First-principles data

Formula & Symmetry & Method & Result & expt. \\
\hline
KNa₂InF₆ & #146 & r2SCAN shifted to the HSE06 gap & long-wavelength refractive index 1.38; high-frequency dielectric constant 1.91; refractive index n (λ = 589 nm) 1.39; optical anisotropy Δn in the long-wavelength limit 0.003; birefringence at 589 nm 0.003; Abbe number 86 & - \\
CsRbMgPb & #11 & r2SCAN shifted to the HSE06 gap & long-wavelength refractive index 3.43; high-frequency dielectric constant 11.8; refractive index n (λ = 589 nm) 2.48; optical anisotropy Δn in the long-wavelength limit 0.661; birefringence at 589 nm 0.624; direct optical absorption onset E_onset at 1 μm⁻¹ 0.68 eV & - \\
Gd₂W₂O₉ & #14 & r2SCAN shifted to the HSE06 gap & long-wavelength refractive index 2.19; high-frequency dielectric constant 4.78; refractive index n (λ = 589 nm) 2.24; optical anisotropy Δn in the long-wavelength limit 0.101; birefringence at 589 nm 0.117; Abbe number 28 & - \\
Ga₂VI₈ & #12 & r2SCAN+U+rVV10 shifted to the HSE06 gap & long-wavelength refractive index 2.13; high-frequency dielectric constant 4.53; refractive index n (λ = 589 nm) 2.23; optical anisotropy Δn in the long-wavelength limit 0.129; birefringence at 589 nm 0.163; direct optical absorption onset E_onset at 1 μm⁻¹ 2.97 eV & - \\
A-type Gd₂O₃ & - & r2SCAN shifted to the HSE06 gap & long-wavelength refractive index 2.03; high-frequency dielectric constant 4.13; refractive index n (λ = 589 nm) 2.07; optical anisotropy Δn in the long-wavelength limit 0.038; birefringence at 589 nm 0.039; Abbe number 43 & Gd2O3 (Ia-3): refractive index 1.88; Gd2O3 (phase not stated): electronic permittivity 4.4 (from n squared) \\
Ca₂Fe₂₂O₃₃ & #1 & r2SCAN+U shifted to the HSE06 gap & long-wavelength refractive index 2.32; high-frequency dielectric constant 5.40; refractive index n (λ = 589 nm) 2.40; optical anisotropy Δn in the long-wavelength limit 0.056; birefringence at 589 nm 0.076; direct optical absorption onset E_onset at 1 μm⁻¹ 1.34 eV & - \\
Cs₄AuBr₂Cl & #10 & r2SCAN+rVV10 shifted to the HSE06 gap & long-wavelength refractive index 1.75; high-frequency dielectric constant 3.05; refractive index n (λ = 589 nm) 1.80; optical anisotropy Δn in the long-wavelength limit 0.002; birefringence at 589 nm 0.005; Abbe number 18 & - \\
K(IF₅)₂(HF₂) & #140 & r2SCAN shifted to the HSE06 gap & long-wavelength refractive index 1.52; high-frequency dielectric constant 2.32; refractive index n (λ = 589 nm) 1.54; optical anisotropy Δn in the long-wavelength limit 0.063; birefringence at 589 nm 0.067; Abbe number 45 & - \\
RbInGa₂Br₈ & #147 & r2SCAN+rVV10 shifted to the HSE06 gap & long-wavelength refractive index 1.87; high-frequency dielectric constant 3.48; refractive index n (λ = 589 nm) 1.93; optical anisotropy Δn in the long-wavelength limit 0.038; birefringence at 589 nm 0.047; Abbe number 19 & - \\
Na₃BP₂O₈ & #15 & r2SCAN shifted to the HSE06 gap & long-wavelength refractive index 1.53; high-frequency dielectric constant 2.33; refractive index n (λ = 589 nm) 1.54; optical anisotropy Δn in the long-wavelength limit 0.015; birefringence at 589 nm 0.015; Abbe number 86 & - \\
Ca₃Co₂Te₂O₁₂ & #1 & r2SCAN+U shifted to the HSE06 gap & long-wavelength refractive index 2.12; high-frequency dielectric constant 4.48; refractive index n (λ = 589 nm) 2.25; optical anisotropy Δn in the long-wavelength limit 0.241; birefringence at 589 nm 0.353; Abbe number 8.5 & - \\
C₁₂H₉BrN₂O & #2 & r2SCAN+rVV10 shifted to the HSE06 gap & long-wavelength refractive index 1.86; high-frequency dielectric constant 3.47; refractive index n (λ = 589 nm) 1.93; optical anisotropy Δn in the long-wavelength limit 0.592; birefringence at 589 nm 0.701; Abbe number 15 & - \\
CdS & #223 & r2SCAN+rVV10 shifted to the HSE06 gap & long-wavelength refractive index 2.10; high-frequency dielectric constant 4.40; refractive index n (λ = 589 nm) 2.26; direct optical absorption onset E_onset at 1 μm⁻¹ 2.34 eV; calculated excess of the optical onset over the energy gap 0.02 eV; direct optical absorption onset E_onset at 10 μm⁻¹ 3.59 eV & CdS (P63mc): electronic permittivity 5.24; CdS (greenockite, P63mc): refractive index 2.506 (at 589 nm) \\
Rb₃Li₃Sb₂ & #166 & r2SCAN+rVV10 shifted to the HSE06 gap & long-wavelength refractive index 2.44; high-frequency dielectric constant 5.95; refractive index n (λ = 589 nm) 3.17; optical anisotropy Δn in the long-wavelength limit 0.021; birefringence at 589 nm 0.204; direct optical absorption onset E_onset at 1 μm⁻¹ 1.87 eV & - \\
Na2Ag2TiS4 & I-42m & r2SCAN+rVV10 shifted to the HSE06 gap & long-wavelength refractive index 2.18; high-frequency dielectric constant 4.77; refractive index n (λ = 589 nm) 2.33; optical anisotropy Δn in the long-wavelength limit 0.124; birefringence at 589 nm 0.150; Abbe number 10 & - \\
Gd₂Ge₂O₇ & #1 & r2SCAN shifted to the HSE06 gap & long-wavelength refractive index 1.88; high-frequency dielectric constant 3.53; refractive index n (λ = 589 nm) 1.90; optical anisotropy Δn in the long-wavelength limit 0.033; birefringence at 589 nm 0.034; Abbe number 48 & Gd2Ge2O7 (phase not stated): refractive index 1.922 \\
BaYSi₄N₇ & #186 & r2SCAN shifted to the HSE06 gap & long-wavelength refractive index 2.14; high-frequency dielectric constant 4.60; refractive index n (λ = 589 nm) 2.19; optical anisotropy Δn in the long-wavelength limit 0.007; birefringence at 589 nm 0.010; Abbe number 35 & - \\
TiBrCl & #31 & r2SCAN+U+rVV10 shifted to the HSE06 gap & long-wavelength refractive index 1.93; high-frequency dielectric constant 3.72; refractive index n (λ = 589 nm) 2.00; optical anisotropy Δn in the long-wavelength limit 0.115; birefringence at 589 nm 0.179; direct optical absorption onset E_onset at 1 μm⁻¹ 2.77 eV & - \\
PbHg2O4 & C2/m & r2SCAN shifted to the HSE06 gap & long-wavelength refractive index 2.49; high-frequency dielectric constant 6.22; refractive index n (λ = 589 nm) 2.59; optical anisotropy Δn in the long-wavelength limit 0.206; birefringence at 589 nm 0.309; direct optical absorption onset E_onset at 1 μm⁻¹ 1.46 eV & - \\
Sr10N5BrCl4 & R-3m & r2SCAN shifted to the HSE06 gap & long-wavelength refractive index 2.06; high-frequency dielectric constant 4.24; refractive index n (λ = 589 nm) 2.17; optical anisotropy Δn in the long-wavelength limit 0.010; birefringence at 589 nm 0.008; Abbe number 12 & - \\
NaBiF₆ & #148 & r2SCAN shifted to the HSE06 gap & long-wavelength refractive index 1.48; high-frequency dielectric constant 2.19; refractive index n (λ = 589 nm) 1.50; optical anisotropy Δn in the long-wavelength limit 0.002; birefringence at 589 nm 0.002; Abbe number 42 & - \\
RbLi₂PaBr₈ & #12 & r2SCAN+rVV10 shifted to the HSE06 gap & long-wavelength refractive index 1.75; high-frequency dielectric constant 3.07; refractive index n (λ = 589 nm) 1.82; optical anisotropy Δn in the long-wavelength limit 0.046; birefringence at 589 nm 0.072; direct optical absorption onset E_onset at 1 μm⁻¹ 2.84 eV & - \\
Tl₂Cr₂TeS₆ & #12 & r2SCAN shifted to the HSE06 gap & long-wavelength refractive index 3.29; high-frequency dielectric constant 10.8; refractive index n (λ = 589 nm) 3.17; optical anisotropy Δn in the long-wavelength limit 0.216; birefringence at 589 nm 0.450; direct optical absorption onset E_onset at 1 μm⁻¹ 1.36 eV & - \\
Ti₂O(PO₄)₂·H₂O & #4 & r2SCAN shifted to the HSE06 gap & long-wavelength refractive index 1.88; high-frequency dielectric constant 3.53; refractive index n (λ = 589 nm) 1.93; optical anisotropy Δn in the long-wavelength limit 0.042; birefringence at 589 nm 0.050; Abbe number 25 & - \\